First-principles data

ordered Ge0.5Si0.5O2 (Cmmm, no. 65) / DD-RSH-CAM with spin-orbit coupling / calculated band-gap energy: 6.94 eV